Q: What does DFT-HSE06 give for a tin–vacancy defect pair (Sn(Hf)–V(O)) in baddeleyite-type HfO2 (on the O site with 3 Hf neighbours at a mean 2.08 Å, net spin 0 μB at charge +2 and 1 μB at charge +1, in a metastable form at charge +1) (remark: one charge is never the lowest (negative U))?
A: The ΔQ (+2/+1) is 3.96 amu^½ Å and the maximum ionic displacement between the +2 and +1 charge states is 0.43 Å.